Simulation summary

## MnFeCo2Ni4 [C2/m]
MEAM (force field) results
arithmetic mean of the Voigt and Reuss shear moduli: 80.53 GPa
E_VRH: 212.3 GPa
Poisson's ratio νH in the Hill approximation: 0.318
vL (polycrystal): 5.946 km/s
shear sound speed (polycrystalline): 3.070 km/s
elastic-constant Debye temperature TD: 456.6 K